First-principles data

Task: estimate the GGA-PBEsol result for CsCl-type PuSe (remark: without LO-TO splitting).
Answer: highest zone-center phonon 122 cm-1